r²SCAN run on triclinic C5H3N2Cl5 in P1, no. 1 finished: ρ = 1.77 g cm⁻³, formation energy ΔEcp relative to the most competing phases = 173 meV per atom, cohesive energy Ec = 4.19 eV per atom